Calculated properties

Calculations on Ba2ZrTiO6 (Fm-3m) with AFQMC on cohesion (with the RPA's size correction) yield an auxiliary-field QMC cohesive energy E_coh of 6.65 eV/atom and a fraction of the cohesive energy due to electron correlation of 37 %. Calculations on InAl3P4 (P-43m) with AFQMC on cohesion (with the RPA's size correction) yield an auxiliary-field QMC cohesive energy E_coh of 4.06 eV/atom and a fraction of the cohesive energy due to electron correlation of 40 %. With AFQMC on cohesion (with the RPA's size correction), we obtain for LiSbSe2 (Cm) an auxiliary-field QMC cohesive energy E_coh of 3.06 eV/atom and a fraction of the cohesive energy due to electron correlation of 56 %. With AFQMC on cohesion (with the RPA's size correction), we obtain for lithium aluminate (I-42d) an auxiliary-field QMC cohesive energy E_coh of 5.68 eV/atom and a fraction of the cohesive energy due to electron correlation of 29 %. Calculations on BaPoO3 (Imma) with AFQMC on cohesion (with the RPA's size correction) yield an auxiliary-field QMC cohesive energy E_coh of 4.47 eV/atom and a fraction of the cohesive energy due to electron correlation of 57 %. Calculations on Zn2GaSbN4 (I-4) with AFQMC on cohesion (with the RPA's size correction) yield an auxiliary-field QMC cohesive energy E_coh of 3.65 eV/atom and a fraction of the cohesive energy due to electron correlation of 58 %. Calculations on CuMg2AlTe4 (I-42m) with AFQMC on cohesion (with the RPA's size correction) yield an auxiliary-field QMC cohesive energy E_coh of 3.23 eV/atom and a fraction of the cohesive energy due to electron correlation of 39 %. With AFQMC on cohesion (with the RPA's size correction), we obtain for PbY2ZrO6 (R3) an auxiliary-field QMC cohesive energy E_coh of 6.74 eV/atom and a fraction of the cohesive energy due to electron correlation of 34 %. With AFQMC on cohesion (with the RPA's size correction), we obtain for MgB2C2 (Pnnm) an auxiliary-field QMC cohesive energy E_coh of 5.92 eV/atom and a fraction of the cohesive energy due to electron correlation of 26 %. Calculations on AlSi3C3N (P3m1) with AFQMC on cohesion (with the RPA's size correction) yield an auxiliary-field QMC cohesive energy E_coh of 6.30 eV/atom and a fraction of the cohesive energy due to electron correlation of 32 %.